Calculated properties

Within HSE, a Si atom (bonded to 3 C at 1.97 to 2.01 Å; 3.0 Å from the defect's centre; 0.5 Å into the 4H-SiC from the interface at the Si face (0001) of 4H-SiC) at an O vacancy with added H (charge -1; 1.6 Å into the amorphous SiO2 from the interface at the Si face (0001) of 4H-SiC) in a stack of nitrided SiO2 on the polar faces of 4H-SiC (remark: one small model of the interface; a lower structure may be missing) is found to have a ground-state intrinsic atomic orbital (IAO) charge on the silicon atom of 0.26 e.
Within HSE, a Si atom (bonded to 1 N at 1.87 Å and 3 Si at 2.42 to 2.45 Å; bonded to the added N; 1.8 Å into the Si from the interface) at a Si dangling bond (backed by three Si, a centre of the Pb family) with N in place of the Si (charge 0; 0.8 Å into the Si from the interface) in a stack of Si4O5N2 on Si(001) (remark: one small model of the interface) is found to have a ground-state intrinsic atomic orbital (IAO) charge on the silicon atom of 0.35 e.
Within HSE, a Si atom (bonded to 1 O at 1.65 Å, 2 Ge at 2.39 to 2.42 Å and 1 Si at 2.48 Å; 1.3 Å from the defect's centre; 0.4 Å into the Si0.5Ge0.5 from the Si0.5Ge0.5/SiO2 interface at the channel's upper face) at an O vacancy (charge 0; 0.1 Å into the amorphous SiO2 from the Si0.5Ge0.5/SiO2 interface at the channel's upper face) in a stack of HfO2/SiO2 on strained Si0.5Ge0.5(001) lattice-matched in plane to Si (remark: one small model of the interface; the alloy is an ordered stand-in) is found to have a ground-state intrinsic atomic orbital (IAO) charge on the silicon atom of 0.60 e.
Within HSE, a Si atom (bonded to 3 O at 1.59 to 1.62 Å and 1 N at 1.69 Å; 4.2 Å from the defect's centre; 0.4 Å into the amorphous SiO2 from the interface) at interstitial O (charge +1; spin moment 1 μB; 0.6 Å into the amorphous Si3N4 from the interface) in a stack of SiO2 on Si3N4 (remark: one small model of the interface) is found to have a ground-state intrinsic atomic orbital (IAO) charge on the silicon atom of 1.73 e.
A Si atom (bonded to 4 O at 1.60 to 1.64 Å; 3.1 Å from the defect's centre; 4.9 Å into the amorphous SiO2 from the interface) at an O vacancy (charge +2; 3.1 Å into the amorphous SiO2 from the interface) in a stack of Al2O3 on SiO2 (both amorphous) was studied in HSE (remark: one small model of the interface; atoms move off their sites), where its ground-state intrinsic atomic orbital (IAO) charge on the silicon atom equals 1.86 e.
Within HSE, a Si atom (bonded to 4 O at 1.58 to 1.79 Å; 2.3 Å from the defect's centre; 6.2 Å into the amorphous SiO2 from the other interface) at an O vacancy (charge +2; 6.2 Å into the amorphous SiO2 from the interface) in a stack of monoclinic HfO2(001) on amorphous SiO2 (remark: one small model of the interface; includes a wider rearrangement of the stack; not converged with the cell's size) is found to have a ground-state intrinsic atomic orbital (IAO) charge on the silicon atom of 1.84 e.
Within HSE, a Si atom (bonded to 1 O at 1.81 Å and 2 Si at 2.33 Å; 0.0 Å from the defect's centre; 0.6 Å into the Si from the interface) at a Si dangling bond (backed by two Si and one O) (charge -1; 0.6 Å into the Si from the interface) in a stack of Al2O3/Si(001) stack (remark: one small model of the interface) is found to have a ground-state intrinsic atomic orbital (IAO) charge on the silicon atom of 0.21 e.
A Si atom (bonded to 1 O at 1.68 Å and 3 Si at 2.39 to 2.49 Å; 1.3 Å from the defect's centre; 0.3 Å into the Si from the Si/SiO2 interface at the channel's upper face) at an O vacancy (charge 0; 0.1 Å into the amorphous SiO2 from the Si/SiO2 interface at the channel's upper face) in a stack of HfO2/SiO2 gate stack on Si(001) was studied in HSE (remark: one small model of the interface), where its ground-state intrinsic atomic orbital (IAO) charge on the silicon atom equals 0.56 e.
A Si atom (bonded to 4 O at 1.60 to 1.61 Å; 5.2 Å into the amorphous SiO2 from the interface) in a stack of amorphous SiO2/rutile SnO2(101) interface was studied in HSE (remark: one small model of the interface), where its ground-state intrinsic atomic orbital (IAO) charge on the silicon atom equals 1.87 e.